Computed values

crystal, space group, case, theory, remark, result
monoclinic HfO2, P21/c, "Si_Hf–N_O, charge -1, at a 4-fold site of O, C1 symmetry, atom: the defect's N, with 1 Si, 3 Hf and 4 O as neighbours", r²SCAN, -, "on-site IFC along the stiffest principal axis (rest of the lattice fixed) 26.4 eV/Å²; on-site IFC (intermediate axis, other atoms fixed) 15.1 eV/Å²; on-site IFC (softest axis, other atoms fixed) 12.9 eV/Å²"
diamond-cubic Ge, -, "Si_Ge–N_Ge, at the measured lattice, charge 0, Cs symmetry, atom: the defect's Si, with 1 N and 3 Ge as neighbours", r²SCAN, -, "on-site IFC along the stiffest principal axis (rest of the lattice fixed) 17.9 eV/Å²; on-site IFC (intermediate axis, other atoms fixed) 11.8 eV/Å²; on-site IFC (softest axis, other atoms fixed) 11.1 eV/Å²"
zinc-blende SiGe, F-43m, "interstitial H next to interstitial O, an ordered alloy, charge +1, C1 symmetry, atom: the defect's O, with 1 H, 1 Si and 1 Ge as neighbours", r²SCAN, further local modes may be missing, "on-site IFC along the stiffest principal axis (rest of the lattice fixed) 48.2 eV/Å²; on-site IFC (intermediate axis, other atoms fixed) 28.7 eV/Å²; on-site IFC (softest axis, other atoms fixed) 1.71 eV/Å²"
α-quartz SiO2, P3221, "O_i–Ge_Si, charge -1, C1 symmetry, atom: the defect's O, with 1 Si, 1 Ge and 1 O as neighbours", r²SCAN, -, "on-site IFC along the stiffest principal axis (rest of the lattice fixed) 21.5 eV/Å²; on-site IFC (intermediate axis, other atoms fixed) 19.3 eV/Å²; on-site IFC (softest axis, other atoms fixed) 4.62 eV/Å²"
4H-SiC, -, "H_i–O_C, 4H polytype, charge +1, C1 symmetry, atom: the defect's O, with 3 Si and 1 H as neighbours", r²SCAN, the structure may be metastable in r2SCAN, "on-site IFC along the stiffest principal axis (rest of the lattice fixed) 21.7 eV/Å²; on-site IFC (intermediate axis, other atoms fixed) 16.4 eV/Å²; on-site IFC (softest axis, other atoms fixed) 8.06 eV/Å²"
zinc-blende InP, F-43m, "N on P's site next to a vacancy of P, charge +3, Cs symmetry, atom: the defect's N, with 4 In as neighbours", r²SCAN, -, "on-site IFC along the stiffest principal axis (rest of the lattice fixed) 12.3 eV/Å²; on-site IFC (intermediate axis, other atoms fixed) 9.33 eV/Å²; on-site IFC (softest axis, other atoms fixed) 7.56 eV/Å²"
diamond cubic Si, Fd-3m, "Li_i–Zn_Si, charge -1, C3v symmetry, atom: the defect's Li, with 1 Zn and 9 Si as neighbours", r²SCAN, -, "on-site IFC along the stiffest principal axis (rest of the lattice fixed) 4.86 eV/Å²; on-site IFC (intermediate axis, other atoms fixed) 3.78 eV/Å²; on-site IFC (softest axis, other atoms fixed) 3.74 eV/Å²"
wurtzite GaN, -, "Si_Ga–Li_Ga, charge -1, Cs symmetry, atom: the defect's Si, with 4 N as neighbours", r²SCAN, further local modes may be missing, "on-site IFC along the stiffest principal axis (rest of the lattice fixed) 35.0 eV/Å²; on-site IFC (intermediate axis, other atoms fixed) 28.1 eV/Å²; on-site IFC (softest axis, other atoms fixed) 27.2 eV/Å²"
α-SnO, P4/nmm, "Y on Sn's site next to interstitial H, charge 0, C4v symmetry, atom: the defect's H, with 1 Y as neighbours", r²SCAN, -, "on-site IFC along the stiffest principal axis (rest of the lattice fixed) 6.84 eV/Å²; on-site IFC (intermediate axis, other atoms fixed) 1.15 eV/Å²; on-site IFC (softest axis, other atoms fixed) 1.12 eV/Å²; harmonic zero-point energy difference (H minus D) 44 meV"
monoclinic Ga2O3, -, "H_i–Al_Ga, charge +1, at a 6-fold site of Ga, Cs symmetry, atom: the defect's H, with 1 O as neighbours", r²SCAN, -, "on-site IFC along the stiffest principal axis (rest of the lattice fixed) 45.6 eV/Å²; on-site IFC (intermediate axis, other atoms fixed) 3.69 eV/Å²; on-site IFC (softest axis, other atoms fixed) 1.21 eV/Å²; harmonic zero-point energy difference (H minus D) 89 meV"
hafnon (HfSiO4), -, "H_i–Si_Hf, charge -1, C1 symmetry, atom: the defect's Si, with 1 H and 3 O as neighbours", r²SCAN, -, "on-site IFC along the stiffest principal axis (rest of the lattice fixed) 47.8 eV/Å²; on-site IFC (intermediate axis, other atoms fixed) 36.1 eV/Å²; on-site IFC (softest axis, other atoms fixed) 22.6 eV/Å²"
bixbyite In2O3, -, "N_i, charge +1, C1 symmetry, atom: the defect's N, with 1 O and 3 In as neighbours", r²SCAN, -, "on-site IFC along the stiffest principal axis (rest of the lattice fixed) 59.7 eV/Å²; on-site IFC (intermediate axis, other atoms fixed) 9.11 eV/Å²; on-site IFC (softest axis, other atoms fixed) 3.75 eV/Å²"